We ran r²SCAN+rVV10 on Ge2TeS [P21/m] and found that its formation energy per atom is -0.11 eV/atom.
When CaBi<sub>2</sub>Nb<sub>2</sub>O<sub>9</sub> [#36] is calculated with r²SCAN+rVV10, the formation energy per atom is -2.56 eV/atom.
When MgCd7O8 [P3m1] is calculated with r²SCAN, the formation energy per atom is -1.38 eV/atom.
When InPbBi [#62] is calculated with r²SCAN+rVV10, the formation energy per atom is 0.03 eV/atom.
We ran r²SCAN on LiLaNi [#63] and found that its formation energy per atom is -0.16 eV/atom.
When Ca<sub>5</sub>Se<sub>4</sub>S [#119] is calculated with HSEsol, the formation energy per atom is -1.98 eV/atom.
We ran optB86b-vdW on InSn<sub>2</sub>Te<sub>3</sub> [#164] and found that its formation energy per atom is -0.28 eV/atom.
We ran r²SCAN on Y<sub>4</sub>Pd<sub>3</sub>Ga<sub>16</sub> [#123] and found that its formation energy per atom is -0.61 eV/atom.